First-principles data

compound  system  functional  remark  result
amorphous indium gallium zinc oxide with an atomic ratio of In:Ga:Zn = 1:1:4  O atom (bonded to 1 Ga and 3 Zn; 2.79 Å from the defect) at an O vacancy (charge +2; the missing O was bonded to 1 Ga and 3 Zn; nearest metals Ga at 1.8 Å, Zn at 2.0 Å, Zn at 2.3 Å, Zn at 2.5 Å and Ga at 2.9 Å)  HSE06 on r²SCAN geometries  such values missed their lab check; a learned potential made the glass  quadrupole coupling C_Q of ¹⁷O -2.86 MHz
amorphous ternary oxide containing gallium and zinc in a mole ratio of 5 to 1  O atom (bonded to 2 Ga and 1 Zn; 2.39 Å from the defect) at an O vacancy with one H 2.2 Å away (charge -1; as H on metal; the missing O was bonded to 2 Ga and 1 Zn; the metals nearest to the vacant site are Ga at 1.4 Å, Ga at 1.6 Å, Zn at 2.4 Å, Ga at 2.7 Å and Zn at 3.1 Å)  LAK on r²SCAN geometries  such values missed their lab check; a learned potential made the glass; metals trap two of the electrons  quadrupole coupling C_Q of ¹⁷O 5.30 MHz
a-InGaZnO4 cooled at a rate of 3 × 10¹² K/s  O atom (bonded to 1 In, 1 Ga and 2 Zn; 3.78 Å from the defect) at an O vacancy (charge +2; the missing O was bonded to 1 In and 1 Ga; nearest metals In at 2.3 Å, Zn at 2.9 Å, Ga at 3.1 Å, In at 3.2 Å and In at 3.3 Å)  DFT (r2SCAN)  such values missed their lab check; a learned potential made the glass; includes a lasting rearrangement of the glass  quadrupole coupling C_Q of ¹⁷O 1.87 MHz; field-gradient asymmetry η 0.44
amorphous Ga-Zn oxide (Ga:Zn = 1:1)  O atom (bonded to 2 Ga and 2 Zn at 1.92 to 2.35 Å), defect-free, quenched sample 5  LAK on r²SCAN geometries  such values missed their lab check; a learned potential made the glass  quadrupole coupling C_Q of ¹⁷O -2.00 MHz
amorphous ternary oxide containing gallium and zinc in a mole ratio of 1 to 5  O atom (bonded to 1 Ga and 3 Zn; 2.86 Å from the defect) at an O vacancy holding one H (charge +1; as H on metal; the missing O was bonded to 1 Ga and 2 Zn; nearest metals Zn at 1.7 Å, Zn at 1.9 Å, Ga at 2.4 Å, Zn at 2.8 Å and Zn at 2.8 Å)  LAK on r²SCAN geometries  such values missed their lab check; a learned potential made the glass  quadrupole coupling C_Q of ¹⁷O -3.11 MHz
non-crystalline Ga2O3  O atom (bonded to 3 Ga at 1.88 to 1.95 Å), quenched sample no. 8, free of defects  r²SCAN with semicore states  such values missed their lab check; a learned potential made the glass  quadrupole coupling C_Q of ¹⁷O 4.86 MHz
amorphous In-Ga oxide (In:Ga = 2:1)  O atom (bonded to 3 In at 2.03 to 2.13 Å), defect-free, quenched sample 8  r²SCAN with semicore states  such values missed their lab check; a learned potential made the glass  quadrupole coupling C_Q of ¹⁷O 4.82 MHz
amorphous indium gallium zinc oxide with an atomic ratio of In:Ga:Zn = 2:1:3  O atom (bonded to 4 Zn; 2.26 Å from the defect) at interstitial H (charge +1; as a hydroxyl; nearest metals Zn at 2.2 Å, Zn at 2.4 Å, Zn at 2.4 Å, Zn at 2.5 Å and Zn at 3.2 Å)  LAK on r²SCAN geometries  such values missed their lab check; a learned potential made the glass; includes a lasting rearrangement of the glass  quadrupole coupling C_Q of ¹⁷O 3.00 MHz
amorphous In-Ga-Zn oxide (In:Ga:Zn = 1:4:1)  O atom (bonded to 1 In and 2 Ga; 3.77 Å from the defect) at an O vacancy (charge 0; the missing O was bonded to 3 Ga; nearest metals Ga at 1.4 Å, Ga at 1.7 Å, Ga at 2.0 Å, Ga at 3.3 Å and Ga at 3.7 Å)  LAK on r²SCAN geometries  such values missed their lab check; a learned potential made the glass; includes a lasting rearrangement of the glass  quadrupole coupling C_Q of ¹⁷O 4.74 MHz
amorphous indium gallium zinc oxide with an atomic ratio of In:Ga:Zn = 2:3:1  O atom (neighbours Ga at 1.80 Å (which has 4 O), Ga at 1.92 Å (4 O), In at 2.21 Å (6 O); 3.4 Å from the defect) at an O vacancy holding one H (charge +1; as H on metal; the missing O was bonded to 1 In and 2 Ga; nearest metals Ga at 1.6 Å, In at 2.5 Å, Ga at 2.8 Å, Ga at 2.8 Å and In at 3.2 Å)  LAK on r²SCAN geometries  such values missed their lab check; a learned potential made the glass; includes a lasting rearrangement of the glass; the sign means little, as η is near 1  quadrupole coupling C_Q of ¹⁷O 5.56 MHz; field-gradient asymmetry η 0.99
amorphous ternary oxide containing indium and zinc in a mole ratio of 2 to 1  O atom (bonded to 2 In and 2 Zn; 3.49 Å from the defect) at an O vacancy (charge +2; the missing O was bonded to 2 In and 2 Zn; nearest metals Zn at 2.1 Å, In at 2.4 Å, Zn at 2.5 Å, In at 2.7 Å and In at 3.2 Å)  LAK on r²SCAN geometries  such values missed their lab check; a learned potential made the glass  quadrupole coupling C_Q of ¹⁷O 2.76 MHz
amorphous ternary oxide containing indium and zinc in a mole ratio of 1 to 1  O atom (bonded to 2 In and 2 Zn; 2.68 Å from the defect) at interstitial H (charge -1; as H on metal; nearest metals In at 1.9 Å, In at 2.0 Å, In at 2.6 Å, In at 3.2 Å and In at 3.5 Å)  LAK on r²SCAN geometries  such values missed their lab check; a learned potential made the glass; usually not the lowest form at this charge  quadrupole coupling C_Q of ¹⁷O 2.46 MHz
amorphous In-Zn oxide (In:Zn = 1:5)  O atom (bonded to 1 In and 3 Zn at 1.98 to 2.10 Å), defect-free, quenched sample 5  LAK on r²SCAN geometries  such values missed their lab check; a learned potential made the glass; the sign means little, as η is near 1  quadrupole coupling C_Q of ¹⁷O 3.00 MHz
amorphous indium gallium zinc oxide with an atomic ratio of In:Ga:Zn = 1:3:6  O atom (bonded to 1 In and 2 Zn; 2.88 Å from the defect) at an O vacancy holding two H (charge +2; as one H on metal and a hydroxyl; the missing O was bonded to 4 Zn; nearest metals Zn at 1.8 Å, Zn at 2.1 Å, Zn at 2.7 Å, Zn at 2.9 Å and Ga at 3.5 Å)  DFT (r2SCAN)  such values missed their lab check; a learned potential made the glass  quadrupole coupling C_Q of ¹⁷O 4.76 MHz; field-gradient asymmetry η 0.39
amorphous Ga-Zn oxide (Ga:Zn = 2:1)  O atom (bonded to 2 Ga and 1 Zn; 3.78 Å from the defect) at interstitial H (charge -1; as H on metal; nearest metals Ga at 1.5 Å, Ga at 3.3 Å, Zn at 3.3 Å, Ga at 3.3 Å and Ga at 3.4 Å)  LAK on r²SCAN geometries  such values missed their lab check; a learned potential made the glass; usually not the lowest form at this charge; includes a lasting rearrangement of the glass  quadrupole coupling C_Q of ¹⁷O 4.19 MHz
amorphous indium gallium zinc oxide with an atomic ratio of In:Ga:Zn = 3:2:1  O atom (bonded to 4 In; 2.98 Å from the defect) at an O vacancy holding two H (charge +2; as one H on metal and a hydroxyl; the missing O was bonded to 3 In and 1 Ga; nearest metals In at 2.1 Å, In at 2.2 Å, Ga at 2.4 Å, In at 2.4 Å and Ga at 3.7 Å)  LAK on r²SCAN geometries  such values missed their lab check; a learned potential made the glass  quadrupole coupling C_Q of ¹⁷O -1.57 MHz